crystal, case, theory, remark, Gibbs free energy increase at 25 °C between the two points that define the ωB97M-V barrier [kJ/mol]
aqueous cleavage of the Si-N bond of SiCl(OH)2-NHSiH3 (a cluster model of nitride with leftover Cl) by F⁻, "associative pathway, 3 additional explicit waters, etchant concentration 1 mol/L", B3LYP-D4/C-PCM, this method missed its lab check; ωB97M-V's Si-N barriers are far below those from measured etch rates, 68.8